Calculated properties

Q: What does TASK give for the F-decorated V_O near the interface between the (100) face of orthorhombic HfO2 and amorphous SiO2 (located 0.7 Å inside the orthorhombic HfO2 layer from interface 1) (remark: one site in one model; a metastable level in HSE06; the same calculation in HSE06 missed its lab check)?
A: The transition level above valence band of orthorhombic HfO2 (+1/0) is 5.49 eV and the transition level above valence band of orthorhombic HfO2 (0/-1) is 5.39 eV.